First-principles data

O3≡Si• dangling bond near the SiO$_2$/Si$_{0.75}$Ge$_{0.25}$(001) interface, with the Si$_{0.75}$Ge$_{0.25}$ pseudomorphically strained to Si, 3.6 Å into the amorphous SiO2 from interface 2, total charge 0, reaction: Si• + HCl → Si-Cl + H by RPBE (remark: one path at one site in one model; an end point may not be fully relaxed; not checked against measurements) => reaction energy from isolated reactants to isolated products -0.04 eV
near-interface Si dangling bond (back bonds: 2 Si, 1 O) in HfSiO$_4$ on Si(001), 0.7 Å into the Si from interface 1, the upper (001) face of Si against HfSiO4, total charge 0, reaction: Si• + H2 → Si-H + H by RPBE (remark: one path at one site in one model; the same calculation in HSE06 missed its lab check) => reaction energy from isolated reactants to isolated products 1.24 eV
undercoordinated Si atom with three O neighbours near the interface in model 2 of SiO$_2$ on Si(001), 2.6 Å into the amorphous SiO2 from interface 1, total charge 0, reaction: Si• + HCl → Si-Cl + H by RPBE (remark: one path at one site in one model; not checked against measurements) => reaction energy from isolated reactants to isolated products 0.81 eV
near-interface Si dangling bond (back bonds: 2 Si, 1 O) in HfO$_2$ on Si(001), 0.6 Å into the Si from interface 2, the lower (001) face of Si against HfO2, total charge 0, reaction: Si• + H2 → Si-H + H by r²SCAN+rVV10 (remark: one path at one site in one model; the same calculation in HSE06 missed its lab check) => reaction energy from isolated reactants to isolated products 1.03 eV
a Si dangling bond (backed by three C) near the interface of SiO2 on the polar faces of 4H-SiC, 0.8 Å into the 4H-SiC from interface 1, the Si face, (0001), of 4H-SiC against SiO2, total charge 0, reaction: Si• + HF → Si-F + H by HISS (remark: one path at one site in one model; not checked against measurements) => reaction energy from isolated reactants to isolated products -0.07 eV
Ga DB backed by three As atoms near the GaAs(110)/HfO$_2$ interface, 1.0 Å into the GaAs from interface 2, the lower (110) face of GaAs against HfO2, total charge 0, reaction: Ga• + HCl → Ga-Cl + H by HSE06 hybrid DFT (remark: one path at one site in one model; an end point may not be fully relaxed; not checked against measurements) => reaction energy from isolated reactants to isolated products 0.95 eV
N(Al)3 dangling-bond defect near the Al$_{0.25}$Ga$_{0.75}$N(0001)/Al$_2$O$_3$ interface, 1.1 Å into the Al0.25Ga0.75N from interface 2, the N face, (000-1), of Al0.25Ga0.75N against Al2O3, total charge 0, reaction: N• + H2 → N-H + H by LC-ωPBE (remark: one path at one site in one model; not checked against measurements) => reaction energy from isolated reactants to isolated products -0.39 eV
near-interface Ge dangling bond (back bonds: 2 Ge, 1 O) in HfO$_2$ on Ge(001), 0.4 Å into the Ge from interface 2, the lower (001) face of Ge against HfO2, total charge 0, reaction: Ge-H + HF → Ge-F + H2 by r2SCAN meta-GGA (remark: one path at one site in one model; an end point may not be fully relaxed; may include a change elsewhere in the stack; not checked against measurements) => reaction energy from isolated reactants to isolated products -0.14 eV